Simulation summary

With r2SCAN+rVV10, we obtain for a bilayer of GaSe-type Ga2SSe (Se-Ga-Ga-S from the bottom) on GaSe with its upper layer shifted 5/6 of the cell's long diagonal from AbbA AbbA stacking (sites lettered from the bottom, anions in capitals, strained to a common lattice, AbbA BccB is at 1/3) (remark: not checked against measurements) a ΔE vs. AbbA BccB stacking of 39.12 meV per unit cell, a perpendicular distance between facing atomic planes of neighbouring layers of 3.678 Å and an electrostatic potential offset between vacuum plateaus (top minus bottom) of -218.8 mV.